CsAcSe2 (No. 194) was studied in PBEsol, where its cell volume per atom equals 37.2 A^3/atom.
Ag2GaBS4 (No. 82) was studied in PBEsol, where its static dielectric constant κ equals 10.3.
LiSrBi (No. 194) was studied in DD-RSH-CAM, where its absorption edge at α = 10 μm⁻¹ equals 2.000 eV, its reflectivity at 589 nm equals 41.35 %, its index of refraction at 589 nm equals 4.501, its extinction coefficient k at 589 nm equals 0.663, its index of refraction at 193 nm equals 0.844 and its extinction coefficient k at 193 nm equals 1.734.
Within HSE06, LiNbO3-type ZnSnO3 (remark: doubtful: it includes the strain energy of another functional's geometry) is found to have a ΔE_f of -1.58 eV/atom.
RbLaS2 (No. 160) was studied in PET-MAD-S 1.6 (machine-learned potential), where its average lattice thermal conductivity at 300 K equals 2.416 W m-1 K-1, its in-plane (⊥ c) lattice thermal conductivity at 300 K equals 3.008 W m-1 K-1, its lattice thermal conductivity parallel to c (300 K) equals 1.232 W m-1 K-1 and its isotopically pure lattice thermal conductivity κ_pure at 300 K, averaged over x, y and z equals 2.428 W m-1 K-1.
Within HISS, Cu2GeTe3 (No. 44) (-2.25% uniaxial strain along [001], other dimensions held) is found to have a calculated VBM–CBM gap of 0.00 eV.
Within HSEsol, Sc5C3N (No. 186) (+3% shear strain between [0001] and [1-100]) is found to have a calculated VBM–CBM gap of 0.57 eV.
Within PBEsol, GeSiO4 (Cmmm) (+1.5% shear strain between [001] and [100]) is found to have an elastic strain energy of 1.276 meV/atom and a shear stress component of 3.171 GPa.
Within rVV10, HfZrTiTe6 (No. 156) is found to have a C33 of 44.56 GPa, a C44 of 15.08 GPa and a Poisson's ratio ν_H in the Hill approximation of 0.241.
Within PBEsol, Ba2Au4ZnGaIn2 (No. 21) (+1% biaxial strain in the (001) plane) is found to have a cell volume per atom of 24.0 A^3/atom.
Zn3Al (No. 65) was studied in vdW-DF-cx (remark: doubtful), where its average DOS within approximately ±0.2 eV of the Fermi level equals 0.270 states/eV per atom.
Within HSE06+D3(BJ), 3R-Ta2CS2 (No. 166) is found to have a lowest q = 0 optical phonon frequency ν_opt (minus sign if imaginary) of 114.3 cm^-1.